DFT results

r2SCAN+rVV10 run on ordered MgSn0.5Ge0.5N2 in Pmn2_1 finished: volume per atom = 12.7 Å³/atom
r2SCAN meta-GGA run on Ta24W7Sb in Fmmm finished: volume per atom = 17.6 Å³/atom
HSE06 hybrid DFT run on Cu3Mg2SbO6 in R-3c finished: volume per atom = 11.9 Å³/atom
r2SCAN meta-GGA run on Hf27C18N10 in P3m1, spin-restricted finished: volume per atom = 12.2 Å³/atom
r2SCAN+rVV10 run on LiCaN in Pnma finished: volume per atom = 14.0 Å³/atom
r2SCAN meta-GGA run on ZnInPS in R3m finished: volume per atom = 22.9 Å³/atom
r2SCAN meta-GGA run on CsHf2(PO4)3 in R-3c finished: volume per atom = 14.7 Å³/atom
r2SCAN meta-GGA run on Mg3HgO4 in Pm-3m finished: volume per atom = 11.1 Å³/atom